First-principles data

- C₁₆H₁₂BrNO₃ in P2₁: r²SCAN+rVV10 Br quadrupolar coupling constant CQ (absolute value) 542 MHz, highest Br NQR frequency 272 MHz
- Rb₂CoAgH₆ in P3̄m1: r²SCAN Co quadrupolar coupling constant CQ (absolute value) 15.5 MHz, highest Co NQR frequency 3.32 MHz, EFG tensor eigenvalue Vzz for Ag -21.2 ×10²¹ V/m², Ag-site field-gradient asymmetry parameter 0.00, EFG tensor eigenvalue Vzz for H 0.95 ×10²¹ V/m², H-site field-gradient asymmetry parameter 0.12